{"compound": "ε-Ag3Sn", "space_group": "Pmmn", "system": "(001) surface", "method": "BEEF-vdW, on RPBE's structures", "BEEF-vdW sulfur adsorption energy E_ads [eV]": -0.31}
{"compound": "Ag3 Po1", "space_group": "Pmmn", "system": "(010) surface, slab: large", "method": "BEEF-vdW, on RPBE's structures", "BEEF-vdW sulfur adsorption energy E_ads [eV]": -0.26}